Calculated properties

Crystal  Space group  Case  Method  Result  experiment
Y4AsTe3  Cmmm  gallium-for-arsenic substitution (Ga_As), substitution level 1/4  DFT-r2SCAN  lattice constant a 8.717 Å; lattice constant b 12.22 Å; lattice constant c 4.271 Å; mean distance from the doped site to its 6 nearest neighbours 2.860 Å; change in volume per atom 0.459 %  -
wurtzite-stannite Cu2HgSiS4  -  tellurium-for-silicon substitution (Te_Si), substitution level 1/4  DFT-r2SCAN  lattice constant a 7.651 Å; lattice constant b 6.539 Å; lattice constant c 6.364 Å; mean distance from the doped site to its 4 nearest neighbours 2.573 Å; change in volume per atom 3.547 %  -
Ba2SrSeO6  Fm-3m  -  DFT-r2SCAN  lattice constant a 8.378 Å  -
Ti2As  P31m  -  DFT-r2SCAN  lattice constant a 6.794 Å; lattice constant c 3.593 Å  -
NaScPb2O6  R3  -  DFT-r2SCAN  lattice constant a 5.587 Å; lattice constant c 14.74 Å  -
delafossite ScCuO2  R-3m  hafnium-for-copper substitution (Hf_Cu), substitution level 1/7  DFT-r2SCAN  lattice constant a 3.218 Å; lattice constant c 17.30 Å; mean distance from the doped site to its 2 nearest neighbours 2.000 Å; change in volume per atom 1.706 %  -
Ba2YO3F  P4/nmm  Rb substituting for Ba (5-fold site), 1 in 8  DFT-r2SCAN  lattice constant a 4.370 Å; lattice constant c 13.69 Å; mean distance from the doped site to its 5 nearest neighbours 2.891 Å; change in volume per atom 0.363 %  -
Ga8Te2Se5S  P1  -  r²SCAN+D3(BJ)  lattice constant a 3.820 Å; lattice constant b 6.613 Å; lattice constant c 16.69 Å  -
SrYCuSeTe2  Cmcm  I substituting for Te, 1 in 12  DFT-r2SCAN  lattice constant a 4.274 Å; lattice constant b 14.43 Å; lattice constant c 10.80 Å; mean distance from the doped site to its nearest neighbour 3.065 Å; change in volume per atom 0.106 %  -
La2HfZrO7  Imma  -  DFT-HSE06  lattice constant a 7.616 Å; lattice constant b 7.619 Å; lattice constant c 10.77 Å  -
PaCl4  I41/amd  -  DFT-PBEsol  lattice constant a 8.290 Å; lattice constant c 7.484 Å; density 4.815 g/cm³; mean distance to the nearest neighbour 2.657 Å; shortest distance between two atoms 2.657 Å  a = 8.377, c = 7.479 Å, density = 4.72 g/cm³ (tetragonal)
ordered Zr0.5Ti1.5CSe  P3m1  -  DFT-r2SCAN  lattice constant a 3.323 Å; lattice constant c 11.87 Å  -